According to PBEsol, As3Cd2KZn2 (R-3m) has an elastic constant C33 of 57.45 GPa, an elastic constant C44 of 17.57 GPa, a Poisson's ratio (Hill average) of 0.323, a longitudinal speed of sound in a polycrystal of 3.388 km/s, a transverse speed of sound in a polycrystal of 1.731 km/s and an elastic Debye temperature of 200.8 K.
At the PBEsol level, Mo5NbPt2 (P-4m2) shows an elastic constant C33 of 489.2 GPa, an elastic constant C44 of 65.51 GPa, a Poisson's ratio (Hill average) of 0.340, a longitudinal speed of sound in a polycrystal of 5.619 km/s, a transverse speed of sound in a polycrystal of 2.769 km/s and an elastic Debye temperature of 371.3 K.
At the PBEsol level, NbSbTi (I4/mmm) shows an elastic constant C33 of 274.7 GPa, an elastic constant C44 of 31.15 GPa and a Poisson's ratio (Hill average) of 0.392.
At the rVV10 level, HfMoSe3Te (P3m1) shows an elastic constant C33 of 51.55 GPa, an elastic constant C44 of 7.51 GPa and a Poisson's ratio (Hill average) of 0.345.
According to WC, BaPbSe2 (P4/mmm) has an elastic constant C33 of 117.7 GPa, an elastic constant C44 of 12.38 GPa, a Poisson's ratio (Hill average) of 0.285, a longitudinal speed of sound in a polycrystal of 3.502 km/s, a transverse speed of sound in a polycrystal of 1.919 km/s and an elastic Debye temperature of 200.2 K.
According to HSE06, WAlB4 (P6/mmm) has an elastic constant C33 of 446.8 GPa, an elastic constant C44 of 53.68 GPa, a Poisson's ratio (Hill average) of 0.295, a longitudinal speed of sound in a polycrystal of 7.094 km/s, a transverse speed of sound in a polycrystal of 3.822 km/s and an elastic Debye temperature of 620.6 K.
At the PBEsol level, AgCd2GaSe4 (I-4) shows an elastic constant C33 of 70.14 GPa, an elastic constant C44 of 23.54 GPa, a Poisson's ratio (Hill average) of 0.362, a longitudinal speed of sound in a polycrystal of 3.714 km/s, a transverse speed of sound in a polycrystal of 1.726 km/s and an elastic Debye temperature of 194.8 K.
According to PBEsol, BaIn2Mg2Sc (P-3m1) has an elastic constant C33 of 61.07 GPa, an elastic constant C44 of 23.70 GPa, a Drude plasma energy (mean over directions) of 3.349 eV, a Drude plasma energy (in the basal plane) of 3.757 eV, a Drude plasma energy (along c) of 2.328 eV and a resistivity times mean free path, ρλ (mean over directions) of 18.84 10⁻¹⁶ Ω m².
At the PBEsol level, Pb2Se4SnZn (R-3m) shows an elastic constant C33 of 86.58 GPa, an elastic constant C44 of 27.84 GPa, a Poisson's ratio (Hill average) of 0.382, a longitudinal speed of sound in a polycrystal of 3.246 km/s, a transverse speed of sound in a polycrystal of 1.418 km/s and an elastic Debye temperature of 162.7 K.
According to PBEsol, BaRhCoAs2 (I-4m2) has an elastic constant C33 of 106.5 GPa, an elastic constant C44 of 44.95 GPa, a Poisson's ratio (Hill average) of 0.280, a longitudinal speed of sound in a polycrystal of 4.345 km/s, a transverse speed of sound in a polycrystal of 2.403 km/s and an elastic Debye temperature of 295.0 K.
According to r2SCAN, Ca2CuNPt (P4/mmm) has an elastic constant C33 of 238.8 GPa, an elastic constant C44 of 36.75 GPa, a Poisson's ratio (Hill average) of 0.264, a longitudinal speed of sound in a polycrystal of 4.814 km/s, a transverse speed of sound in a polycrystal of 2.728 km/s and an elastic Debye temperature of 347.0 K.
According to rVV10, Ge2O3 (R-3) has an elastic constant C33 of 31.05 GPa, an elastic constant C44 of 7.82 GPa, a highest zone-centre vibration of the computed cell of 645.3 cm⁻¹ and a Poisson's ratio (Hill average) of 0.272.